Calculated properties

Within r²SCAN, LiO2 in Immm is found to have a NN O–O separation of 1.33 Å and a nearest-neighbour bond length d(Li–O) of 2.14 Å. VAlGe in P4/nmm was studied in r²SCAN, where its nearest-neighbour bond length d(Al–Ge) equals 2.52 Å and its nearest-neighbour bond length d(V–Ge) equals 2.61 Å. Within r2SCAN+U+rVV10, NaSnVCl6 in P-31c is found to have a nearest-neighbour bond length d(V–Cl) of 2.40 Å, a nearest-neighbour bond length d(Na–Cl) of 2.71 Å and a nearest-neighbour bond length d(Sn–Cl) of 2.84 Å. Within r²SCAN, Fe4CoIr5 in Pmmm is found to have a nearest-neighbour bond length d(Fe–Ir) of 2.58 Å and a nearest-neighbour bond length d(Co–Ir) of 2.59 Å.